Calculated properties

melt-quenched amorphous InGaZnO4 (quench rate 3 K/ps), Zn atom (neighbours O at 1.89, 1.92, 1.95 and 2.08 Å; nearest metal Ga at 3.15 Å; 2.8 Å from the defect) at interstitial H (charge 0; as H on metal; nearest metals Zn at 1.7 Å, Ga at 2.1 Å, Zn at 2.8 Å, Ga at 3.2 Å and In at 3.4 Å) by r²SCAN (remark: a learned potential made the glass; this form is never the stable one in HSE06) → net s spin on the atom (in its PAW sphere) -0.001 electrons, net p spin on the atom (in its PAW sphere) -0.001 electrons, net d spin on the atom (in its PAW sphere) 0.001 electrons
α-cristobalite SiO2(101) surface with 4.9 single silanol groups per nm², band of the symmetric C-H stretch of CH2 bonded to C and Si (one mode per cell) at the reacting site after the step O-H* + Si(nPr)(OMe)3 → O-Si(nPr)(OMe)2* + MeOH, lateral cell size 1.6 nm² by PBEsol (remark: the product may have lower forms) → mean length of the stretching bonds 1.108 Å